When TaRh2 (Cmmm, No. 65) is calculated with optB88-vdW, the volume is 15 Å³/atom.
We ran MACE-MPA-0 (machine-learned potential) on MgZrIrIn (F-43m, No. 216) and found that its shear modulus (Hill average) is 58.57 GPa, its Young's modulus (Hill average) is 155.1 GPa, its elastic constant C11 is 183.0 GPa, its elastic constant C12 is 129.3 GPa, its elastic constant C44 is 98.09 GPa and its Poisson's ratio (Hill average) is 0.324.
We ran r2SCAN on the neutral point defect O_i in W4Cr5 (I4/mmm, No. 139) (Cr-rich limit, 27-atom supercell) (remark: doubtful) and found that its defect formation energy is 1.3 eV.
When the point defect Ta_Hf (next to 6 C) in HfZrCN (P3m1, No. 156) (1 of 8 replaced) is calculated with r2SCAN, the substitution energy is 0.3 eV.
We ran HSE12s on A15 Ti3Au and found that its density of states within about 0.4 eV of the Fermi level is 0.696 states/eV per atom.
When Sc4ZrRh (C2/m, No. 12) is calculated with vdW-DF-cx, the theoretical band gap is 0.0 eV.
We ran r2SCAN on Zr3TaSi2 (Fmm2) and found that its lattice constant a is 5.241 Å, its lattice constant b is 9.054 Å and its lattice constant c is 9.287 Å.
When a (010) slab of La6GeSe5 (C2/m, No. 12) (12.8-Å-thick slab) is calculated with HSE06, the work function is 2.4 eV.